| Crystal | Symmetry | System | Theory | Remark | Result |
|---|---|---|---|---|---|
| (2×1)-reconstructed Si(100) surface with one Si–OH and one Si–H per dimer, all Si–OH on the same side of the row | - | surface Si atom (bonded to O and 2 Si, and to O of the adsorbate; 1.5 Å below the adsorbate-free surface's top heavy atom) beside reacted CF3COOH (inserted into a surface Si-Si bond), adsorption density 0.85 nm⁻² | r2SCAN on r2SCAN+rVV10 geometries | other products may be lower | ground-state Bader charge of Si 1.50 e; Si Bader charge (core-hole state, incl. hole charge) 0.84 e |
| beta-silicon nitride | - | Si_N–O_N center, N site (3 × Si, 1.73–1.74 Å), q = -2 | r2SCAN meta-GGA | - | Bader charge of one Si atom 1.2 Å from the defect center 1.79 e; Bader charge of one Si atom 1.3 Å from the defect center 0.89 e; Bader charge of one Si atom 2.2 Å from the defect center 1.87 e; average net Bader charge of 2 nitrogen atoms at a distance of 2.6 Å from the defect centre -2.31 e; Si QTAIM charge (single atom, 2.6 Å from the defect centre, lower-valued of 2 site types there) 1.80 e; q_Bader(Si) for one atom 2.6 Å from the defect center (higher of 2 distinct values at this distance) 2.83 e |
| pristine tungsten (110) substrate | - | Si atom (in C3H7Si; bonded to C, and to 4 W of the surface) of reacted Si(nPr)Cl3 (split into C3H7Si (on W) and 3 × Cl (on W)), adsorption density 0.88 nm⁻² | r2SCAN on r2SCAN+rVV10 geometries | other products may be lower | ground-state Bader charge of Si 0.45 e; Si Bader charge (core-hole state, incl. hole charge) -0.36 e; adsorbate's uptake of Bader electrons in response to core ionisation (overstates the charge transfer) 1.45 |
| 4H-silicon carbide | P6_3mc | Vac_C–O_C center, 4H polytype, charge +2, on the C site with 4 Si at 1.89 Å and the C site with 4 Si at 1.88 to 1.90 Å, atom: Si with 2 C at 1.93 Å and 1 Si at 2.36 Å, 1.4 Å from the defect | r2SCAN meta-GGA | the vacancy's electrons may be shared out unevenly | ground-state Bader charge of Si 1.15 e; defect-induced change in the Bader charge on silicon -1.58 e |
| α-quartz SiO2 | P3221 | Cd on Si's site, charge -2, atom: Si with 4 O at 1.56 to 1.65 Å, 3.2 Å from the defect | r2SCAN meta-GGA | - | ground-state Bader charge of Si 3.20 e; defect-induced change in the Bader charge on silicon -0.03 e |
| bare hexagonal La2O3(0001) | - | Si atom (in C3H9Si; bonded to 3 C, and to O of the surface) of the adsorbed product of the step SiMe3(NMe2) → SiMe3* + NMe2*, coverage 0.83 per nm² | r2SCAN on r2SCAN+rVV10 geometries | the product may have lower forms; a little less sure, as it converged slowly | Si Bader charge (core-hole state, incl. hole charge) 2.22 e; adsorbate's uptake of Bader electrons in response to core ionisation (overstates the charge transfer) 0.28 |
| ditantalum nitride (Ta2N) | P-31m | Si_N, lowest-energy inequivalent site | r2SCAN meta-GGA | - | QTAIM atomic charge q(Si) -1.26 e; local magnetic moment on Si 0.0 μ_B; relaxation volume 13.9 Å^3; d_min(Si-Ta) 2.36 angstrom |
| Rh | Fm-3m | Si on Rh's site at the top of the slip by 1/6[11-2] on (111) | r2SCAN meta-GGA | - | Bader charge on Si at the site closest to the fault plane 0.68 e; nearest-neighbor distance of Si on the site nearest the fault plane 2.572 angstrom; silicon Bader net charge away from the fault (bulk-like site) 0.66 e; Si nearest-neighbour distance far from the fault plane 2.655 angstrom; V_rel (far from the fault) -1.8 Å^3 |
| Mo2N | I41/amd | Si migration by the vacancy mechanism, on Mo's site, paired with a vacancy of Mo | r2SCAN meta-GGA | - | net atomic charge of Si from Bader analysis, lowest-energy state 0.74 e; magnetic moment of Si in the lowest-energy state 0.0 μ_B; relaxation volume in the lowest-energy state -1.6 Å^3; shortest Si–N interatomic distance in the most stable configuration 1.77 angstrom |
| sinoite (disilicon dinitride oxide) | - | N_O–B_Si center, charge +2, atom: Si with 3 N at 1.65 Å, 2.1 Å from the defect | r2SCAN meta-GGA | the ground state's spin is unsure; the vacancy's electrons may be shared out unevenly | ground-state Bader charge of Si 2.95 e; defect-induced change in the Bader charge on silicon -0.18 e |
| pristine ruthenium (0001) substrate | - | Si atom (bonded to N and 3 C) of intact adsorbed trimethyl(pyrrolidino)silane, adsorption density 0.99 nm⁻² | r2SCAN on r2SCAN+rVV10 geometries | the hole is probably overscreened in this small cell | Si Bader charge (core-hole state, incl. hole charge) 2.07 e; adsorbate's uptake of Bader electrons in response to core ionisation (overstates the charge transfer) 0.45 |
| CoSi2(111) (bare, Si-Co-Si termination) | - | surface Si atom (bonded to 3 Co and 2 Si, and to O of the adsorbate; level with the adsorbate-free surface's top heavy atom) beside intact adsorbed acetylacetone (enol), adsorption density 0.91 nm⁻² | r2SCAN on r2SCAN+rVV10 geometries | - | ground-state Bader charge of Si 1.21 e; Si Bader charge (core-hole state, incl. hole charge) 0.39 e |
| clean NiSi(010) (Pnma setting, b the shortest axis) | - | surface Si atom (bonded to 4 Ni and Si, and to Cl of the adsorbate; 0.1 Å above the adsorbate-free surface's top heavy atom) beside reacted SiCl4 (split into Cl3Si (on Ni and Si) and Cl (on Si)), adsorption density 0.89 nm⁻² | r2SCAN on r2SCAN+rVV10 geometries | the thin slab distorts; the surface is metastable, as it has a lower form; other products may be lower | ground-state Bader charge of Si 0.88 e; Si Bader charge (core-hole state, incl. hole charge) 0.10 e |
| bare C54-phase TiSi2(001) | - | surface Si atom (bonded to 3 Si and 4 Ti, and to O of the adsorbate; level with the adsorbate-free surface's top heavy atom) beside intact adsorbed EtCOOH, adsorption density 0.64 nm⁻² | r2SCAN on r2SCAN+rVV10 geometries | the thin slab distorts; the surface is metastable, as it has a lower form; a bond of the surface opens | ground-state Bader charge of Si 0.14 e; Si Bader charge (core-hole state, incl. hole charge) -0.40 e |
| OH-terminated amorphous InGaZnO4 (6.9 OH nm⁻²) | - | Si atom (in H8NSi3; bonded to 2 H and N, and to O of the surface) of reacted trisilylamine (split into H8NSi3 (on O) and H (on Ga)), adsorption density 0.86 nm⁻² | r2SCAN on r2SCAN+rVV10 geometries | one small patch, and a learned potential made the glass; the surface is metastable, as it has a lower form; other products may be lower | ground-state Bader charge of Si 2.90 e; Si Bader charge (core-hole state, incl. hole charge) 2.52 e; adsorbate's uptake of Bader electrons in response to core ionisation (overstates the charge transfer) 0.27 |
| NH2-terminated AlN(0001) with NH3 replacing NH2 on one in four of the top Al atoms | - | Si atom (in Cl5Si2; bonded to 2 Cl and Si, and to N of the surface) of reacted Si2Cl6 (split into Cl5H2NSi2 (with NH2 from the slab, with no bond to the surface) and Cl (on Al)), adsorption density 1.00 nm⁻² | r2SCAN on r2SCAN+rVV10 geometries | the slab has an unscreened polarization field; other products may be lower | ground-state Bader charge of Si 2.46 e; Si Bader charge (core-hole state, incl. hole charge) 1.62 e; adsorbate's uptake of Bader electrons in response to core ionisation (overstates the charge transfer) 0.31 |
| surface-hydroxylated m-HfO2(-111) (2.3 OH_t and 2.3 OH_br per nm²) | - | Si atom (bonded to H and 3 N) of intact adsorbed SiH(NMe2)3, adsorption density 0.76 nm⁻² | r2SCAN on r2SCAN+rVV10 geometries | - | ground-state Bader charge of Si 2.96 e; Si Bader charge (core-hole state, incl. hole charge) 2.70 e; adsorbate's uptake of Bader electrons in response to core ionisation (overstates the charge transfer) 0.12 |
| Mo(110) surface with a 1/2 ML (2×1) oxygen overlayer in threefold sites | - | Si atom (in Cl2HSi; bonded to H and 2 Cl, and to O of the surface) of reacted SiHCl3 (split into Cl2HSi (on O) and Cl (on Mo)), adsorption density 0.89 nm⁻² | r2SCAN on r2SCAN+rVV10 geometries | other products may be lower | ground-state Bader charge of Si 2.90 e; Si Bader charge (core-hole state, incl. hole charge) 2.37 e; adsorbate's uptake of Bader electrons in response to core ionisation (overstates the charge transfer) 0.59 |
| hafnon (hafnium silicate) | - | H_i, charge state -1 | r2SCAN meta-GGA | - | average net Bader charge of 2 silicon atoms at a distance of 1.6 Å from the defect centre 3.16 e; average net Bader charge of 2 oxygen atoms at a distance of 2.0 Å from the defect centre -1.44 e; average net Bader charge of 4 oxygen atoms at a distance of 2.2 Å from the defect centre -1.46 e; average net Bader charge of 2 hafnium atoms at a distance of 2.8 Å from the defect centre 2.73 e; average net Bader charge of 2 oxygen atoms at a distance of 3.3 Å from the defect centre -1.45 e; average net Bader charge of 3 oxygen atoms at a distance of 3.5 Å from the defect centre -1.49 e |